- ZrTaIr2 (space group Cmcm): GGA-PBE modulus of rigidity (G) 60.7 GPa, modulus of elasticity 166 GPa
- TlUO3 (space group Pm-3m): r2SCAN meta-GGA modulus of rigidity (G) 64 GPa, modulus of elasticity 169 GPa